[DFT-PBEsol] Ca4PbGeO8 (Cmmm) (remark: doubtful: it relaxed to a cell whose proportions differ from the given one's by over 8%): electron effective mass m* = 0.45 m0
[DFT (LDA)] Bi6Se2S4Te3 (Cm): electron effective mass m* = 0.16 m0